DFT results

* La₄AlSiNO₈ (P2₁/c, no. 14): DFT-PBEsol ΔEf -3.17 eV atom⁻¹
* BaPt₄Ag (F4̄3m, no. 216): PET-OMat-S (machine-learned potential) ΔEf -0.35 eV atom⁻¹
* CaIr2Al7 (I4/mmm): MS-PBEl (remark: doubtful: it includes the strain energy of another functional's geometry) ΔEf -0.49 eV atom⁻¹
* Ru₇Ni (Pmmm, no. 47): DFT-r2SCAN (remark: doubtful: it includes the strain energy of another functional's geometry) ΔEf 0.15 eV atom⁻¹
* Ba₂Cu₂PSbF₂ (P4mm, no. 99): vdW-DF-cx (remark: doubtful: it includes the strain energy of another functional's geometry) ΔEf -1.84 eV atom⁻¹
* HfSi₃C₄ (P4̄3m, no. 215), Imm2 atomic arrangement with 50% mixed pairs: PET-OMat-S (machine-learned potential) ΔEf -0.04 eV atom⁻¹
* Ni₆InO₈ (Fm3̄m, no. 225): DFT-PBEsol ΔEf -1.03 eV atom⁻¹
* copper aluminum ditelluride (Pm, no. 6): HSE06+D3(BJ) (remark: doubtful: it includes the strain energy of another functional's geometry) ΔEf -0.34 eV atom⁻¹
* Ta3NbSi2 (Cmcm): PET-OMAD-S (machine-learned potential) ΔEf -0.61 eV atom⁻¹
* GeIn2Te4 (I-4): revTPSS (remark: doubtful: it includes the strain energy of another functional's geometry) ΔEf -0.13 eV atom⁻¹
* Ti7As (I4/mmm): DFT-PBEsol ΔEf -0.23 eV atom⁻¹
* Sc₄ZrAg (P4/mmm, no. 123): MACE-MPA-0 (machine-learned potential) ΔEf -0.06 eV atom⁻¹
* Ti₂FeIr₂PdAl₂ (P4̄m2, no. 115): PET-OMat-S (machine-learned potential) ΔEf -0.83 eV atom⁻¹
* Sr₂SnMg₂Se₅ (I4mm, no. 107): DFT-PBEsol ΔEf -1.32 eV atom⁻¹
* ordered W₀.₅Mo₀.₅O₃ (Cmmm, no. 65): DFT-r2SCAN ΔEf -2.14 eV atom⁻¹
* RuNb₃C₂N₂ (P3m1, no. 156): r2SCAN+rVV10 ΔEf -0.51 eV atom⁻¹